Calculations on MgGa6Al5Nb3O24 in Cm, monoclinic with r²SCANh (remark: without LO-TO splitting) yield a highest zone-center phonon of 866 cm⁻¹. With HSE06 hybrid DFT, we obtain for MgBeS2 in I-42d, tetragonal (temperature: 300) a lattice thermal conductivity along c at 300 K by the Boltzmann equation in HSE06 of 21.69 W/(m K). With r2SCAN meta-GGA, we obtain for the (2 1 1) facet of Co8Pt in I4/mmm, tetragonal a surface energy of 2.47 J/m². With r²SCANh, we obtain for HgZnSi2As3P in Pc, monoclinic (remark: without LO-TO splitting) a highest zone-center phonon of 453 cm⁻¹. With r²SCAN+rVV10, we obtain for the (0 0 1) facet of orthorhombic GeTe a surface energy of 0.37 J/m². Calculations on Ba2MnTiO6 in Fm-3m, cubic with r²SCAN+U (remark: without LO-TO splitting) yield a highest zone-center phonon of 706 cm⁻¹. With linear response in r²SCAN, we obtain for MoN in P-6m2, hexagonal an electron-phonon coupling λ in r2SCAN of 0.74. With Boltzmann equation in PET-MAD, on a structure that the potential relaxed and DFT didn't, we obtain for LiBe2AlS4 in I-42m, tetragonal (temperature: 300) a mean lattice thermal conductivity at 300 K by the Boltzmann equation in a learned potential of 40.42 W/(m K), a lattice thermal conductivity in its best direction at 300 K by the Boltzmann equation in a learned potential of 43.04 W/(m K), a lattice thermal conductivity in its worst direction at 300 K by the Boltzmann equation in a learned potential of 39.11 W/(m K), a ratio of the best direction's lattice thermal conductivity to the worst's at 300 K by the Boltzmann equation in a learned potential of 1.10, a mean lattice thermal conductivity with one isotope of each element at 300 K by the Boltzmann equation in a learned potential of 41.54 W/(m K) and a mean width of the phonons, as a share of their frequency, at 300 K by the Boltzmann equation in a learned potential of 0.51 %. Calculations on V3B7O13I in F-43c with r²SCAN+U yield a volume of 9.6 Å³ per atom. With r2SCAN meta-GGA, we obtain for HfGeAs in P4/nmm, tetragonal a shear modulus of 72 GPa and a Young's modulus of 181 GPa. With r2SCAN meta-GGA, we obtain for Sc3ZnH4 in P4/mmm, tetragonal a formation energy of -0.67 eV per atom. Calculations on MoRe2B in Cmcm, orthorhombic (spin-orbit: if heavy) with the Boltzmann equation for a metal (on r²SCAN's electron-phonon coupling, with PBEsol's spin-orbit correction) yield a phonon-limited resistivity at 300 K in r2SCAN, with any correction for spin-orbit coupling of 39.91 μΩ cm, a phonon-limited resistivity at 300 K along the best direction in r2SCAN, with any correction for spin-orbit coupling of 29.02 μΩ cm, a ratio of the highest to the lowest resistivity by direction in r2SCAN, with any correction for spin-orbit coupling of 1.77, a mean free path of electrons at 300 K in r2SCAN, with any correction for spin-orbit coupling of 4.2 nm, a Drude lifetime of the electrons at 300 K in r2SCAN, with any correction for spin-orbit coupling of 8.9 fs and a resistivity at 300 K of a square wire 8 nm wide in r2SCAN, with any correction for spin-orbit coupling of 41.0 μΩ cm. With r²SCAN+rVV10, we obtain for Pd2HfS6 in P-3m1, trigonal a hole mass in the heaviest direction of 1.30 mₑ, a holes' distance to the next band at their edge of 0.78 eV, a holes' least distance to the next band, among the states near their edge of 0.54 eV and a distance from the holes' edge to the other spin's of 0.00 eV. With r2SCAN meta-GGA, we obtain for Ge3Te4 in R-3m, rhombohedral a spin polarisation of the current, negative for the minority spin of 0.00 %, a lowest plasma frequency of any direction of 3.96 eV, a highest plasma frequency of any direction of 4.41 eV, a resistivity times mean free path of 16.6 10⁻¹⁶ Ω m², a resistivity times mean free path, along the best axis of 16.5 10⁻¹⁶ Ω m² and a resistivity times mean free path, along the worst axis of 16.9 10⁻¹⁶ Ω m². Calculations on SrScSi in P4/nmm with DFT (PBEsol) yield a calculated band gap of 0.00 eV. With r2SCAN meta-GGA, we obtain for Sr4Re6O19 in P-3m1, trigonal a formation energy of -2.12 eV per atom.